Formula; System; Functional; Computed smallest direct gap [eV]
magnesium aluminum oxide spinel; -4.5% uniaxial strain along [111]; r²SCAN; 6.128